Calculated properties

rev-vdW-DF2 gives a 5-layer stack of InSe in AbbA CaaC BccB CaaC AbbA stacking (sites lettered from the bottom, anions in capitals) (remark: not checked against measurements) an energy of the valence band top measured from the vacuum level above of -5.589 eV and a CBM vs. vacuum (top surface) of -5.064 eV.
rev-vdW-DF2 gives AbC/BcA-stacked HfSSe over HfSe2 (S, Hf and Se planes from the bottom up) (anion positions in capital letters, lowest plane first, strained to remove the lattice mismatch) (remark: not checked against measurements) an energy of the valence band top measured from the vacuum level above of -5.635 eV and a CBM vs. vacuum (top surface) of -5.346 eV.
HSE06 on r²SCAN+rVV10 geometries predicts that PtSe2 under SnSSe (S-Sn-Se from the bottom), AbC BaC-stacked bilayer (anion positions in capital letters, lowest plane first, strained to remove the lattice mismatch) (remark: not checked against measurements) has a highest valence-band energy minus the top-side vacuum energy, at 0.33 of the way from the Γ point to the K point of -5.875 eV, a layer 1 character of the valence-band maximum (bottom layer = 1) of 89 %, a layer 2 character of the valence-band maximum (bottom layer = 1) of 11 %, an EC(M) − E_vac,top of -4.832 eV, a contribution of layer 1 from the bottom to the conduction band minimum of 4 % and a contribution of layer 2 from the bottom to the conduction band minimum of 96 %.
LDA predicts that a BP–MoSSe bilayer in AbA Ba stacking, with BP on the Se face of MoSSe (S-Mo-Se from the bottom) (anion positions in capital letters, lowest plane first, strained to remove the lattice mismatch) (remark: not checked against measurements) has an energy of the valence band top measured from the vacuum level above of -5.351 eV and a CBM vs. vacuum (top surface) of -4.511 eV.
rev-vdW-DF2 gives parallel bilayer of ZnBr2 in the CdI2 structure on SnS2, stacking AbC–BcA (anion positions in capital letters, lowest plane first, strained to remove the lattice mismatch) (remark: not checked against measurements) an energy of the valence band top measured from the vacuum level above of -6.892 eV and a CBM vs. vacuum (top surface) of -5.423 eV.
HSE06 on r²SCAN+rVV10 geometries predicts that monolayer GaSe-type AlSe on a polar monolayer of CuInP2Se6 (√3×√3 on 1×1 cells, rotated by 30°, the polar layer strained to fit, the polar layer's dipole towards GaSe-type AlSe, which lies on its side with the Cu) (remark: not checked against measurements) has a valence band top relative to E_vac on the upper side, at the folded-zone K point of the supercell of -6.144 eV, a layer 1 character of the valence-band maximum (bottom layer = 1) of 99 %, a layer 2 character of the valence-band maximum (bottom layer = 1) of 1 %, a vacuum-aligned CBM (top-surface vacuum, supercell Γ) of -4.121 eV, a contribution of layer 1 from the bottom to the conduction band minimum of 97 % and a contribution of layer 2 from the bottom to the conduction band minimum of 3 %.
GGA-PBEsol gives a single quintuple layer of Ga2Se2Te in the α-In2Se3 type with Se-Ga-Se-Ga-Te atomic sheets from the bottom (top-tetrahedral reversed form strained to the lattice of the bottom-tetrahedral polar form) (remark: not checked against measurements) an energy of the valence band top measured from the vacuum level above of -4.795 eV and a CBM vs. vacuum (top surface) of -3.598 eV.
rev-vdW-DF2 with spin-orbit coupling gives a bilayer of GaSe-type GaInSe2 (Se-Ga-In-Se from the bottom) on ZrSe2 in AbC BccB stacking (anion positions in capital letters, lowest plane first, strained to remove the lattice mismatch) (remark: not checked against measurements) a VB edge position at Γ relative to E_vac on the upper side of -5.943 eV, a layer 1 character of the valence-band maximum (bottom layer = 1) of 1 %, a layer 2 character of the valence-band maximum (bottom layer = 1) of 99 %, an EC(M) − E_vac,top of -5.524 eV, a contribution of layer 1 from the bottom to the conduction band minimum of 99 % and a contribution of layer 2 from the bottom to the conduction band minimum of 1 %.
rev-vdW-DF2 with spin-orbit coupling predicts that a bilayer of MoSSe (Se-Mo-S from the bottom) on MoSSe (S-Mo-Se from the bottom) in AbA BcB stacking (under a vertical pressure of 2 GPa, sites lettered from the bottom, anions in capitals) (remark: not checked against measurements) has a VB edge position at Γ relative to E_vac on the upper side of -5.987 eV, a layer 1 character of the valence-band maximum (bottom layer = 1) of 44 %, a layer 2 character of the valence-band maximum (bottom layer = 1) of 56 %, a conduction band edge at a fraction 0.55 of the path from Γ to K with respect to the vacuum level above the slab of -4.830 eV, a contribution of layer 1 from the bottom to the conduction band minimum of 60 % and a contribution of layer 2 from the bottom to the conduction band minimum of 40 %.
HSE06 on r²SCAN+rVV10 geometries predicts that a bilayer of GaSe-type Ga2SSe (Se-Ga-Ga-S from the bottom) on SnS2 in AbC BccB stacking (anion positions in capital letters, lowest plane first, strained to remove the lattice mismatch) (remark: not checked against measurements) has a highest valence-band energy minus the top-side vacuum energy, at 0.24 of the way from the Γ point to the K point of -6.589 eV, a layer 1 character of the valence-band maximum (bottom layer = 1) of 6 %, a layer 2 character of the valence-band maximum (bottom layer = 1) of 94 %, an EC(M) − E_vac,top of -5.156 eV, a contribution of layer 1 from the bottom to the conduction band minimum of 98 % and a contribution of layer 2 from the bottom to the conduction band minimum of 2 %.
GGA-PBEsol gives an SnS-type monolayer of SnSiTe2 (Si and Te above, Sn and Te below) (polar input structure, geometry optimized) (remark: not checked against measurements; another form is lower than the polar one) an energy of the valence band top measured from the vacuum level above of -4.219 eV and a CBM vs. vacuum (top surface) of -3.697 eV.
optB86b-vdW gives a bilayer of GaSe-type GaInS2 (S-In-Ga-S from the bottom) on SnS2 in AbC AccA stacking (anion positions in capital letters, lowest plane first, strained to remove the lattice mismatch) (remark: not checked against measurements) an energy of the valence band top measured from the vacuum level above of -6.224 eV and a CBM vs. vacuum (top surface) of -5.019 eV.